Simulation summary

rutile TiO2 with 2 Ti replaced by Al and 1 oxygen vacancy in a supercell of 8 formula units (most energetically favorable configuration examined, (110) film with +2% biaxial misfit strain, symmetry Cm, ideal rutile parent-cell axes a ≤ b, constant-strain monodomain response at 0 K) was studied in LDA (remark: the same calculation in r2SCAN+rVV10 missed its lab check; the field probably drives it into or near another form; the cell is polar, so this may be a frozen ferroelectric's response; r2SCAN+rVV10 missed a lab check of how strain shifts anatase's soft mode; undoped rutile TiO2 comes out much too soft), where its polarisation response to a 1 MV/cm field normal to the film, in the more polarisable sense equals 19.68 μC/cm2 and its capacitive energy density at 1 MV/cm (E ⊥ film plane, softer bias direction) equals 12.38 J/cm³.